- La2Yb2Sb3 (I213): PBEsol, Reuss's bound at 300 K PBEsol-calculated K_Reuss at 300 K 48 GPa
- PrPd2Hg4Tl3 (I-4m2): PBEsol, Reuss's bound at 300 K PBEsol-calculated K_Reuss at 300 K 62.7 GPa